K₂LaAcO₄ (P2/m) | r2SCAN shifted to the HSE06 gap | onset of direct absorption at 1 per μm 5.09 eV | computed onset above band gap 0.28 eV | onset of direct absorption at 10 per μm 5.55 eV | direct absorption at 589 nm 0.00 per μm | efficiency of an ideal solar cell 0.5 μm thick by direct absorption 0.0 %
β-AuSe (C2/m) | r2SCAN | mean Bader basin volume (Au) 24.0 Å³ | mean Bader basin volume (Se) 23.5 Å³